First-principles data

We ran GGA-PBEsol on Hf₂B (R3m, no. 160) and found that its volume is 15.9 Å³/atom.
We ran BLYP on LiRh6Si4 (P-6m2) and found that its volume is 14.9 Å³/atom.